DFT results

Formula; Space group; Case; Theory; Remark; Result
PtGe; P2₁3; -; DFT-PBEsol; doubtful; average DOS within approximately ±0.2 eV of the Fermi level 0.355 states/eV per atom
AuCl; I4₁/amd; biaxial ε∥ = +1.5%, (001) plane; HSE06@PBE; -; calculated band gap 2.51 eV
InAl2As2Sb; Pm; -; MACE-MPA-0 (machine-learned potential); -; lowest q = 0 optical phonon frequency ν_opt (minus sign if imaginary) 35.17 cm^-1
KLi2Bi; R-3m; -; DFT-PBEsol; -; "crystal density 3.804 g/cm³; mean nearest-neighbor separation 2.938 Å; lattice parameter a 4.821 Å; unit cell dimension c 17.05 Å; ⟨d⟩ from the Bi site to its 6 NNs 2.820 Å"